According to r2SCAN+D3(BJ), half-Heusler AuLiSb has an average volume per atom of 21.1 Å3/atom.
According to PBEsol, rhombohedral ordered Ga0.6Al0.4N in #160 (+0.75% biaxial strain in the (0001) plane) has a harmonic mean of the directional hole effective masses of 0.539 m0, a ΔE vs. the undeformed cell of 1.736 meV atom⁻¹ and a direction-averaged in-plane stress σip (positive for tension) of 3.420 GPa.
At the PBEsol level, tetragonal Ga2Ti2CeSb in #99 shows a total magnetic moment per atom of 0.15 μ_B/atom.
According to r²SCAN, In2NP in Pmc21 has a GH of 40.52 GPa, a VRH Young's modulus of 106.3 GPa, a Poisson's ratio (Hill) of 0.312, a theoretical Vickers hardness (Hv, empirical model) of 6.118 GPa, a longitudinal wave speed cL in a polycrystal of 5.128 km/s and a S-wave velocity of the polycrystalline material of 2.679 km/s.